[rev-vdW-DF2] Mo(PhEt)2 adsorbed on Mo(110) precovered with 9.1 CO per nm², 1.75 nm² cell, PhEt: ethylbenzene (remark: includes a transfer of charge that depends on the cell, and is probably overstated): net Bader charge on the adsorbate = 0.93 e, work function change on adsorption = -2.24 eV, highest harmonic wavenumber of the adsorbate = 3123 cm-1
[rev-vdW-DF2] adlayer of RuCp on Al/Ru-terminated RuAl(110), 1.77 nm² of surface per periodic cell (remark: not checked against measurements; at best metastable in rev-vdW-DF2; a forced packing, past saturation): mean formation energy per adsorbate (4.5 per nm², against Ru(s), CH4(g) and H2(g)) = 5.70 eV
[r2SCAN with half a core hole] a-InGaZnO (In:Ga:Zn = 3:2:1), O atom (neighbours Ga at 1.85 Å (which has 4 O), Zn at 1.90 Å (4 O), In at 2.17 Å (6 O)), sample 4, generated by quenching, no defect introduced, smeared by 1 eV, energy axis anchored to the peak position measured for ZnO (remark: such values missed their lab check; a learned potential made the glass): onset of the O K-edge absorption (where the cross-section reaches 0.25 Mb) = 531.82 eV, centroid of the O K-edge absorption (over 528 to 548 eV) = 538.92 eV, peak energy of the O K-edge absorption (1st of 3 peaks) = 533.5 eV, peak energy of the O K-edge absorption (2nd of 3 peaks) = 539.0 eV, peak energy of the O K-edge absorption (3rd of 3 peaks) = 543.8 eV
[ωB97X-D3(BJ)] prereaction complex for gas-phase formation of B(CH3)2(OCH2CH3) and CH4 from B(CH3)3 and CH3CH2OH by protonolysis, calculated as a singlet: entropy at 298 K and 1 bar relative to the separated reactants = -168.8 J/(mol K), total Hirshfeld charge on the first reactant's atoms = -0.31 e
[r2SCAN-D4/SMD//B3LYP-D4] the aqueous cleavage of the Si-O bond of Si(OH)2-O in the ring Si(OH)2O(SiH2O)3 (a cluster model of SiO2) by HF with H3PO4, 3 further explicit waters, etchant at 1 mol/L, its parts already together, associative path (remark: this method missed its lab check): Gibbs energy of the reactant complex relative to the separated reactants (25 °C) = 10.2 kJ/mol, Gibbs energy of the first transition state relative to the separated reactants (Si-F forms and H transfer, 25 °C) = 50.8 kJ/mol, Gibbs energy of the intermediate relative to the separated reactants (adduct, 25 °C) = 37.0 kJ/mol, Gibbs energy of the product complex relative to the separated reactants (25 °C) = 3.3 kJ/mol
[PBEsol ΔSCF on r2SCAN geometries] monoclinic HfO2 (P21/c), Si on Hf's site next to Zr on Hf's site, charge 0, atom: Si with 4 O at 1.64 to 1.73 Å, part of the defect (remark: such values missed their lab check; the frozen core may make Si's shifts 10 to 20% too large): core-level Si 2p binding-energy shift (relative to Si on Hf's site at charge 0) = -0.03 eV
[self-consistent HSE06 on r2SCAN+rVV10 geometries] shorted metal-ferroelectric-metal structure of Pca2_1 ZrO2(001) with Pd(111) as top and bottom electrodes, MFM stack with abrupt interfaces, single-domain FE of 8 cation layers, FCC palladium strained to the FE lattice, P counted from nonpolar cubic fluorite (remark: the same calculation in HSE06 missed its lab check; the electrode is strained by up to 5.9%; a hybrid is unreliable in the metal): electron barrier (interface that the polarization points away from) = 2.65 eV, electron barrier (interface that the polarization points toward) = 3.37 eV, hole barrier (interface that the polarization points away from) = 2.88 eV, hole barrier (interface that the polarization points toward) = 2.16 eV
[r2SCAN+rVV10] initially bare tetragonal SrTiO3(001), SrO-ended, after replacing 7.4 O per nm² by S, reaction O(surface) + H2S(g) → S(surface) + H2O(g), simulation cell with a 1.21 nm² cross-section parallel to the surface (remark: not checked against measurements; a rebuilt layer, which a real surface needn't reach): mean reaction energy (from zero up to this coverage) = -0.24 eV, mean reaction energy (from 5.0 per nm² up to this coverage) = 0.79 eV